First-principles data

With HSE, we obtain for Al on Ga's site next to interstitial F in InGaZnO4 in P2/m (Ga and Zn ordered in rows, charge 0, spin 1/2, about C1 symmetry, nucleus: Zn with 5 O at 1.96 to 2.20 Å, 2.2 Å from the atom with the most spin) (remark: the isotropic part lacks core polarization) a ⁶⁷Zn A-tensor principal value closest to zero of -18.3 MHz, an intermediate-magnitude principal value of the ⁶⁷Zn hyperfine tensor of -21.2 MHz and a principal component of A(⁶⁷Zn) with the largest absolute value of -22.3 MHz.